atomic F adsorbed on Si-terminated tetragonal WSi2(112) precovered with 16.9 Si per nm², 1.24 nm² cell by rev-vdW-DF2 (remark: the surface itself rearranges; the layer rearranges into a lower form than its reference; the layer has a lower arrangement that the search missed) → net atoms-in-molecules (AIM) charge of the adsorbate -0.86 e, adsorbate-induced work function change 0.08 eV, largest harmonic frequency of the adsorbed species 620 cm^-1
alpha-stannous oxide, Y_Sn–V_Sn complex, charge -1, atom: O with 2 Sn at 2.12 to 2.25 Å, 1 Y at 2.18 Å and 1 O at 2.62 Å, part of the defect by r2SCAN → ground-state Bader charge of O -1.35 e, shift in the QTAIM atomic charge of O from its value in the defect-free crystal -0.03 e
amorphous ternary oxide containing gallium and zinc in a mole ratio of 1 to 5, O atom (neighbours Zn at 1.92 Å (which has 3 O), Zn at 1.99 Å (4 O), Zn at 2.00 Å (4 O), Zn at 2.06 Å (3 O); 2.91 Å from the defect) at an O vacancy holding two H (charge 0; as two H on metals; the missing O was bonded to 2 Ga and 1 Zn; nearest metals Ga at 1.8 Å, Zn at 2.0 Å, Ga at 2.8 Å, Zn at 3.2 Å and Zn at 3.3 Å) by LAK ΔSCF on r2SCAN geometries (remark: not checked against measurements; a learned potential made the glass; includes a lasting rearrangement of the glass) → O 1s core-level binding energy shift relative to the O average in the defect-free film 0.61 eV
cubic nickel monoaluminide in No. 221, cadmium diffusing by the vacancy mechanism, on the Ni sublattice, in a pair with one Ni vacancy by PBEsol on r2SCAN geometries (remark: not checked against measurements; an upper bound; activation energies built on it missed their lab check) → activation energy for migration in three dimensions 2.65 eV, maximum saddle-point energy of the dopant-moving jumps, with the lowest dopant–vacancy pair as zero 1.25 eV
β-Si3N4(0001) with 6.0 NH2 and 6.0 NH per nm², band of the scissor of NH2 bonded to Hf and Si (one mode per cell) at the reacting site before the step N-Hf(NH2)(NMe2)2* + NH3 → N-Hf(NH2)2(NMe2)* + HNMe2 (earlier: Hf(NMe2)4 binds at N-H and loses NMe2 as HNMe2, then NH3 replaces the grafted group's NMe2 with NH2, releasing HNMe2), 1.5 nm² cell by rev-vdW-DF2 (remark: such values missed their lab check in r2SCAN+rVV10) → band position (harmonic approximation) 1535 cm^-1
amorphous In-Ga-Zn oxide (In:Ga:Zn = 2:3:1), O atom (neighbours In at 2.08 Å (which has 5 O), Ga at 2.11 Å (5 O), In at 2.14 Å (5 O), Zn at 2.14 Å (4 O); 2.79 Å from the defect) at an O vacancy (charge +2; the missing O was bonded to 1 In, 1 Ga and 1 Zn; nearest metals Zn at 2.3 Å, In at 2.4 Å, Ga at 2.6 Å, In at 3.0 Å and In at 3.2 Å) by HSE06 on r2SCAN geometries (remark: such values missed their lab check; a learned potential made the glass; includes a lasting rearrangement of the glass) → C_Q (e²qQ/h) of ¹⁷O 2.24 MHz, electric-field-gradient (EFG) asymmetry η 0.79
Ir in Fm-3m, Si-O pair (Si on Ir's site and O off-centre on a vacant Ir site), 108-site supercell by RPBE on rescaled r2SCAN geometries (remark: not checked against measurements; may include binding to the vacancy beside O; the interaction reaches far, so further shells and periodic images may matter; only an order of magnitude, with no vibrational entropy) → log10 of the equilibrium association constant K = [XY]/([X][Y]) in dilute solution at 100 °C (pair and free-solute concentrations per host atom) 17.3, log10 of the equilibrium association constant K = [XY]/([X][Y]) in dilute solution at 400 °C (pair and free-solute concentrations per host atom) 9.8
Al(C2H5)3I(ads) → Al(C2H5)2I(ads) + C2H5(ads) on Al/Cu-terminated θ CuAl2(101) by optB88-vdW//rev-vdW-DF2 (remark: this method puts whole depositions too far uphill; a bond is so stretched that an adsorbate may be little more than its pieces) → reaction energy with each species adsorbed separately -0.74 eV
zinc-blende ZnS in F-43m, Ti on Zn's site by DD-RSH-CAM (remark: this method missed its lab check on levels) → PL band width W(300 K) for hole capture by the 0 state 0.37 eV
gaseous W(CO)(N2), name: carbonyl(dinitrogen)tungsten by binary-encounter-Bethe (BEB) theory on G0W0 levels//ωB97X-D3(BJ) (remark: not checked against measurements; a ground state's spin is unsure) → total electron-impact ionization cross section at 50 eV 13.5 Å², total electron-impact ionization cross section at 70 eV 14.0 Å², total electron-impact ionization cross section at 100 eV 13.5 Å², total electron-impact ionization cross section at 200 eV 10.8 Å², total electron-impact ionization cross section at 500 eV 6.40 Å², total electron-impact ionization cross section at 1000 eV 3.90 Å²
InGaZnO4 (amorphous, surface OH: 6.9 nm⁻²), band of the symmetric Mo-O stretch of O bonded to Ga and Mo (mixed with the Ga-O stretch of O bonded to Ga and Mo; one mode per cell) at the reacting site after the step O-H* + O-MoO2Cl* → (O)2MoO2* + HCl (earlier: MoO2Cl2 binds at O-H and loses Cl as HCl), 1.2 nm² per periodic cell by r2SCAN+rVV10 (remark: not checked against measurements; one small patch, and a learned potential made the glass; the product may have lower forms) → absolute IR intensity A per cell (E-field perpendicular to the surface) 16 km/mol
amorphous In-Ga-Zn-O (In:Ga:Zn = 1:3:2), O atom (neighbours Ga at 1.83 Å (which has 4 O), Zn at 1.97 Å (4 O), In at 2.10 Å (4 O); 3.11 Å from the defect) at an O vacancy holding one H (charge 0; as H on metal; the missing O was bonded to 1 In and 2 Ga; nearest metals Ga at 1.8 Å, Ga at 2.0 Å, In at 2.4 Å, Zn at 3.3 Å and In at 3.6 Å) by HSE06 on r2SCAN geometries (remark: not checked against measurements; a learned potential made the glass; this form is never the stable one in HSE06) → isotropic component of the ¹⁷O hyperfine tensor -72.2 MHz, principal ¹⁷O HFCC (smallest in magnitude) -59.4 MHz, intermediate-magnitude principal value of the ¹⁷O hyperfine tensor -59.6 MHz, ¹⁷O hyperfine tensor eigenvalue of greatest magnitude -97.5 MHz